Computed values

Al1 As1 Cd1 Te1 (space group R3m), temperature: 300 by Boltzmann equation in PET-MAD, on a structure that the potential relaxed and DFT didn't -> average lattice thermal conductivity at 300 K from the Boltzmann transport equation with a machine-learned potential 10.42 W/mK, highest principal lattice thermal conductivity at 300 K from the Peierls–Boltzmann equation with a machine-learned force field 11.30 W/mK, min. principal κ_L (300 K, BTE, MLIP) 8.68 W/mK, κ_L,max/κ_L,min at 300 K (MLIP, BTE) 1.30, isotopically pure mean κ_L at 300 K (MLIP, BTE) 10.63 W/mK, average fractional linewidth Γ/ω at T = 300 K from the phonon BTE with an ML potential 0.93 %
B1 Na1 O2 (space group R-3c), temperature: 300 by Boltzmann equation in PET-MAD, on a structure that the potential relaxed and DFT didn't -> average lattice thermal conductivity at 300 K from the Boltzmann transport equation with a machine-learned potential 1.15 W/mK, highest principal lattice thermal conductivity at 300 K from the Peierls–Boltzmann equation with a machine-learned force field 1.22 W/mK, min. principal κ_L (300 K, BTE, MLIP) 1.00 W/mK, κ_L,max/κ_L,min at 300 K (MLIP, BTE) 1.22, isotopically pure mean κ_L at 300 K (MLIP, BTE) 1.18 W/mK, average fractional linewidth Γ/ω at T = 300 K from the phonon BTE with an ML potential 7.50 %
Cu4 La3 O8 Sc1 (space group P6_3/mmc), temperature: 300 by Boltzmann equation in PET-MAD, on a structure that the potential relaxed and DFT didn't -> average lattice thermal conductivity at 300 K from the Boltzmann transport equation with a machine-learned potential 3.21 W/mK, highest principal lattice thermal conductivity at 300 K from the Peierls–Boltzmann equation with a machine-learned force field 3.58 W/mK, min. principal κ_L (300 K, BTE, MLIP) 3.03 W/mK, κ_L,max/κ_L,min at 300 K (MLIP, BTE) 1.18, isotopically pure mean κ_L at 300 K (MLIP, BTE) 3.30 W/mK, average fractional linewidth Γ/ω at T = 300 K from the phonon BTE with an ML potential 3.61 %
Be2 Ga1 Ge1 N3 O1 (space group Pmn2_1), temperature: 300, grain: 20 by Boltzmann equation in PET-MAD, on a structure that the potential relaxed and DFT didn't -> average lattice thermal conductivity at 300 K from the Boltzmann transport equation with a machine-learned potential 6.17 W/mK, highest principal lattice thermal conductivity at 300 K from the Peierls–Boltzmann equation with a machine-learned force field 10.09 W/mK, min. principal κ_L (300 K, BTE, MLIP) 3.76 W/mK, κ_L,max/κ_L,min at 300 K (MLIP, BTE) 2.69, isotopically pure mean κ_L at 300 K (MLIP, BTE) 6.25 W/mK, average fractional linewidth Γ/ω at T = 300 K from the phonon BTE with an ML potential 4.40 %
Se1 Si2 Zn1 (space group Pmn2_1), temperature: 300, grain: 20 by Boltzmann equation in PET-MAD, on a structure that the potential relaxed and DFT didn't -> average lattice thermal conductivity at 300 K from the Boltzmann transport equation with a machine-learned potential 11.34 W/mK, highest principal lattice thermal conductivity at 300 K from the Peierls–Boltzmann equation with a machine-learned force field 16.08 W/mK, min. principal κ_L (300 K, BTE, MLIP) 8.20 W/mK, κ_L,max/κ_L,min at 300 K (MLIP, BTE) 1.96, isotopically pure mean κ_L at 300 K (MLIP, BTE) 11.88 W/mK, average fractional linewidth Γ/ω at T = 300 K from the phonon BTE with an ML potential 0.69 %
Ge1 Si2 (space group Pmma), temperature: 300 by Boltzmann equation in PET-MAD, on a structure that the potential relaxed and DFT didn't -> average lattice thermal conductivity at 300 K from the Boltzmann transport equation with a machine-learned potential 42.86 W/mK, highest principal lattice thermal conductivity at 300 K from the Peierls–Boltzmann equation with a machine-learned force field 53.65 W/mK, min. principal κ_L (300 K, BTE, MLIP) 22.74 W/mK, κ_L,max/κ_L,min at 300 K (MLIP, BTE) 2.36, isotopically pure mean κ_L at 300 K (MLIP, BTE) 47.29 W/mK, average fractional linewidth Γ/ω at T = 300 K from the phonon BTE with an ML potential 0.32 %
Ge1 In2 S1 (space group Pna2_1), temperature: 300 by Boltzmann equation in PET-MAD, on a structure that the potential relaxed and DFT didn't -> average lattice thermal conductivity at 300 K from the Boltzmann transport equation with a machine-learned potential 5.04 W/mK, highest principal lattice thermal conductivity at 300 K from the Peierls–Boltzmann equation with a machine-learned force field 5.43 W/mK, min. principal κ_L (300 K, BTE, MLIP) 4.55 W/mK, κ_L,max/κ_L,min at 300 K (MLIP, BTE) 1.19, isotopically pure mean κ_L at 300 K (MLIP, BTE) 5.08 W/mK, average fractional linewidth Γ/ω at T = 300 K from the phonon BTE with an ML potential 1.24 %
Ba4 Ge4 K2 Mg3 S16 (space group I-42d), temperature: 300 by Boltzmann equation in PET-MAD, on a structure that the potential relaxed and DFT didn't -> average lattice thermal conductivity at 300 K from the Boltzmann transport equation with a machine-learned potential 1.06 W/mK, highest principal lattice thermal conductivity at 300 K from the Peierls–Boltzmann equation with a machine-learned force field 1.08 W/mK, min. principal κ_L (300 K, BTE, MLIP) 1.01 W/mK, κ_L,max/κ_L,min at 300 K (MLIP, BTE) 1.06, isotopically pure mean κ_L at 300 K (MLIP, BTE) 1.06 W/mK, average fractional linewidth Γ/ω at T = 300 K from the phonon BTE with an ML potential 2.51 %